{"formula": "Pr₃Nd₂Pt₂Bi", "sg": "I-42m", "xc": "r2SCAN meta-GGA", "crystal density [g/cm3]": 9.33, "E_compound − E_competing phases [meV per atom]": 25, "total density of states (TDOS) at EF [per eV per atom]": 0.84}
{"formula": "Ti₃Au₂C₂", "sg": "P6₃mc", "xc": "r2SCAN meta-GGA", "crystal density [g/cm3]": 9.91, "E_compound − E_competing phases [meV per atom]": -4, "cohesion energy [eV atom⁻¹]": 5.94, "total density of states (TDOS) at EF [per eV per atom]": 0.49}